Calculated properties

We ran r²SCAN+rVV10 on the orthorhombic ZnGeN2 (010) surface (against: GaN) and found that its semilocal ionisation potential IP = E_vac − E_V is 6.33 eV and its electron affinity at the semilocal level is 4.03 eV.
When the (110) surface of MgHg3Te4 (P-43m) (against: CdTe) is calculated with r²SCAN+rVV10, the semilocal ionisation potential IP = E_vac − E_V is 5.31 eV and the electron affinity at the semilocal level is 4.94 eV.
When the tetragonal BiNbO4 (001) surface (I4_1/a) is calculated with r²SCAN+rVV10, the semilocal ionisation potential IP = E_vac − E_V is 7.33 eV and the electron affinity at the semilocal level is 4.17 eV.
When the orthorhombic Li2Tl2GeTe4 (010) surface (Ibam) is calculated with r²SCAN+rVV10, the semilocal ionisation potential IP = E_vac − E_V is 5.42 eV and the electron affinity at the semilocal level is 4.81 eV.
We ran r²SCAN+rVV10 on the tetragonal BeInAlTe4 (102) surface (I-4) (against: ZnTe) and found that its semilocal ionisation potential IP = E_vac − E_V is 5.67 eV and its electron affinity at the semilocal level is 4.32 eV.
When the (11-20) surface of CaHgO2 (R-3m) is calculated with r²SCAN, the semilocal ionisation potential IP = E_vac − E_V is 5.24 eV and the electron affinity at the semilocal level is 2.42 eV.
When the (01-12) surface of NiZr(BO3)2 (R-3) (against: GaAs) is calculated with r²SCAN+U (remark: about 1.9 eV less on a face of like energy), the semilocal ionisation potential IP = E_vac − E_V is 7.98 eV and the electron affinity at the semilocal level is 3.99 eV.
When the orthorhombic Ba2YInSe5 (100) surface (Cmc2_1) is calculated with r²SCAN+rVV10, the semilocal ionisation potential IP = E_vac − E_V is 5.03 eV and the electron affinity at the semilocal level is 3.45 eV.
When the chalcopyrite MgGeAs2 (110) surface (atoms: as cut) is calculated with r²SCAN+rVV10, the semilocal ionisation potential IP = E_vac − E_V is 4.98 eV and the electron affinity at the semilocal level is 3.88 eV.
We ran r²SCAN+rVV10 on the double perovskite Sr2LaBiO6 (11-1) surface (remark: from the mean of two faces 1.0 eV apart) and found that its semilocal ionisation potential IP = E_vac − E_V is 4.80 eV and its electron affinity at the semilocal level is 2.27 eV.
When the tetragonal inverse spinel Zn2GeO4 (001) surface (against: GaN) is calculated with r²SCAN, the semilocal ionisation potential IP = E_vac − E_V is 6.43 eV and the electron affinity at the semilocal level is 4.01 eV.
We ran r²SCAN+rVV10 on the (001) surface of BiScS3 (Pnma) (against: InP) and found that its semilocal ionisation potential IP = E_vac − E_V is 6.13 eV and its electron affinity at the semilocal level is 4.41 eV.